Simulation summary

crystal & symmetry & system & method & remark & CBM depth below vacuum [eV] \\
\hline
BiTeCl & P63mc & sheet, 1 layer & r²SCAN+D3(BJ) & doubtful & 4.97 \\